Simulation summary

crystal, space group, case, theory, mean distance to the nearest neighbour [Å], distance between the film's outermost nuclei [Å], shortest distance between two atoms [Å]
MgCu2SiSe4, I-42m, "(100) surface, 8.5 Å film", DFT (r2SCAN), 2.311, 8.651, 2.229